First-principles data

| Compound | Space group | Method | Calculated energy band gap [eV] |
|---|---|---|---|
| TaZrC2 | Pmmn | GAM | 0.00 |